First-principles data

| Compound | Space group | Method | Shear sound speed (polycrystalline) [km/s] | θ_D^el [K] |
|---|---|---|---|---|
| Ba5N2S2 | C2/m, #12 | PBEsol | 1.726 | 188.3 |
| SrCaLa4In2N2 | I4/mmm, #139 | HSE06 | 2.796 | 307.0 |
| AlGa3TiO8 | Cm | SevenNet-0 (machine-learned potential) | 3.833 | 568.5 |
| Cd3HgS3Te | Pc | Stillinger-Weber (force field) | 2.282 | 252.3 |
| Zn4CdS2Te3 | Cm, #8 | Stillinger-Weber (force field) | 2.374 | 267.6 |
| Ag2ZnSiSTe3 | Cm, #8 | HISS | 1.867 | 206.9 |
| TaAg2 | Cmcm, #63 | SOGGA | 1.986 | 260.8 |
| Mn3AuN | P-4m2, #115 | PBEsol | 2.775 | 405.1 |
| Ru6Zn2Si3Ge | I4mm, #107 | PBEsol | 3.177 | 452.6 |
| In3Al2GaN6 | C2/m, #12 | PBEsol | 4.154 | 625.1 |
| BeZn2CdS4 | P-42m, #111 | SevenNet-0 (machine-learned potential) | 2.745 | 337.4 |
| LuTiNO2 | I212121 | HISS | 3.663 | 545.9 |
| SrMgAuSiGe | C2221, #20 | PET-OMat-S (machine-learned potential) | 2.492 | 295.9 |
| BaSr2TiSn2O9 | P3m1, #156 | HSE06 | 4.074 | 572.0 |
| Sn4AsI3Br2 | C2/m, #12 | PET-OMat-S (machine-learned potential) | 1.403 | 137.7 |
| Cs2LaBiTe4 | P2/m, #10 | PBEsol | 1.562 | 150.5 |
| Ag2HPS4 | P1, #1 | PBEsol | 1.589 | 200.0 |
| Sc4Zr2Pd5Pt | C2/m, #12 | PBEsol | 2.204 | 280.3 |
| Ga3BP4 | P-4m2 | r²SCAN | 4.175 | 525.7 |
| NaCd2GaSe2S2 | Fmm2, #42 | PET-MAD-S 1.6 (machine-learned potential) | 1.812 | 205.2 |
| Pd2AgAu | P2/m | LDA | 2.020 | 273.9 |
| LiSn2I5 | C2 | LDA | 1.381 | 140.3 |
| Zn6S2Te3Se | P1 | PBEsol | 2.284 | 264.0 |
| HfTiZrNi4Sb4 | I-4 | PET-OMat-S (machine-learned potential) | 2.620 | 321.4 |